Calculated properties

compound  symmetry  system  method  remark  result  lab value
ThNI  P4/nmm  (001) surface  r²SCAN+rVV10  -  ionization energy (IE) calculated with a semilocal XC functional 6.18 eV; EA (semi-local DFT) 3.14 eV  -
Rh2CdTe  P4/nmm, tetragonal  -  DFT (r2SCAN)  -  ρ 8.75 g/cm³; decomposition energy (negative if stable) 39 meV per atom; atomization energy per atom 3.80 eV/atom; N(EF) 0.28 per eV per atom  -
Pt3Al  Fm-3m  (110) surface  DFT (r2SCAN)  perhaps lowered by a distortion  surface energy σ 1.45 J/m^2  -
CaRh2P2  I4/mmm  -  DFT (r2SCAN)  -  theoretical band gap Eg 0.00 eV  -
NaMgGeSe3  P-31m, trigonal  -  r²SCAN+rVV10  -  magnetization M 0.00 μB per atom  -
Th2TlC2Te2(100) surface  P21/c, monoclinic  -  r²SCAN+rVV10  -  E_vac − EF 3.68 eV  -
Ba2PdBi(210) surface  Fm-3m, cubic  -  r²SCAN+rVV10  -  surface energy σ 0.52 J/m^2  -
(2/3 ML Sb + 1/3 ML H)/Si(111) under an applied strain of +1.4%  -  -  Ours   (r²SCAN)  -  IE 4.98 eV; electron affinity χs 4.32 eV  -
GeSi:Ga (10% Si, N_Ga = 10^20.11 cm⁻³, T_growth = 600 °C)  -  -  Ours   (r²SCAN)  -  log10 of the free hole concentration p in cm⁻³ 20.11; solute supersaturation Δμ -0.376 eV  -
Mg3Pt4Hg  P4/mmm  -  DFT (r2SCAN)  -  magnetization M 0.00 μB per atom  -
Au3Zn3Ga4(110) surface  Im-3m, cubic  another cut  r²SCAN+rVV10  -  surface energy σ 1.22 J/m^2  -
CaRuSiH(103) surface  P4/nmm, tetragonal  -  r²SCAN+rVV10  -  E_vac − EF 4.20 eV  -
CaThSc2Si2  P21/m, monoclinic  -  DFT (r2SCAN)  -  ρ 4.83 g/cm³; decomposition energy (negative if stable) 65 meV per atom; atomization energy per atom 4.83 eV/atom; N(EF) 0.60 per eV per atom  -
CuGaSe2, doped with 10^18.8 cm⁻³ Li, grown at 650 °C with anion share 1 and copper share 0.75  -  -  VASP (PBEsol)  a lower limit  common logarithm of the solubility per cubic centimeter 21.50  -
TiC on nitride planes Al·Al·Al·Al·Al·Al·Al·Al·Al·Al·Ga·Ga on GaN at −1% strain, In in channel plane 3  -  -  Ours   (PBE)  planes in order from the GaN  sheet concentration Ns 10.7 10¹²/cm²; average barrier height 2.33 eV; minimum nitride-plane buckling 0.60 angstrom; depth of the two-dimensional electron system (2DES) 5.98 angstrom; sub-band separation 1.01 eV  -
GaP(110) surface  -  -  DD-RSH-CAM, with the vacuum from r²SCAN+rVV10  -  E_vac − E_VBM (DD-RSH-CAM) 5.76 eV; DD-RSH-CAM electron affinity 3.46 eV  ionisation energy = 5.98 eV (single crystal, (110) face, 1x1 surface), electron affinity = 3.45 eV (single crystal, (110) face, cleaved surface, approximate preliminary value, photoemission)